First-principles data

GFN1-xTB (tight binding) gives ordered Ge0.75Si0.25 (space group Pmma, no. 51) a calculated VBM–CBM gap of 0.2 eV. LDA gives CaZn2Cu4 (space group I4/mmm) a N(E) within ~0.2 eV of EF of 0.344 states/eV per atom. MACE-MPA-0 (machine-learned potential) gives AgInRuH6 (space group P312, no. 149) a min. optical phonon freq. at Γ (imag. as negative) of 34.38 cm⁻¹. LDA gives LaMnSbO6 (space group P312, no. 149) (-2% biaxial strain in the (10-10) plane) a largest atomic spin magnetic moment of 2.852 μB. LDA predicts that Hf2CoSn3 (space group Cmmm) has a heat of formation of -0.1 eV/atom. HISS predicts that ZnLaNi2As2 (space group P-3m1, no. 164) (on the lattice of MgLaNi2As2) has a N(E) within ~0.2 eV of EF of 0.409 states/eV per atom. HSE06 predicts that Y6WO12 (space group R-3, no. 148) (-2.4% uniaxial strain along [0001]) has a min. optical phonon freq. at Γ (imag. as negative) of 111.1 cm⁻¹. r2SCAN+SOC gives Sr2Au (space group Pnnm) (+1.2% biaxial strain in the (010) plane) an atomic volume of 42 Å^3/atom. PBEsol predicts that RbK4CuSb2 (space group R-3m) (remark: without LO-TO splitting) has a maximum zone-center phonon frequency (no LO-TO splitting) of 241 cm⁻¹. rMS-RPBEl gives Hf6PtAl2 (space group P-62m, no. 189) (-2% biaxial strain in the (11-20) plane) an atomic volume of 20 Å^3/atom. rVV10 gives ordered Sn0.5Ge0.5O (space group P4/nmm, no. 129) (+1% uniaxial strain along [100]) (remark: without LO-TO splitting) a maximum zone-center phonon frequency (no LO-TO splitting) of 505 cm⁻¹. MS0 predicts that Rb3TeO3F3 (space group R3, no. 146) has an electron band mass of 0.75 m_0.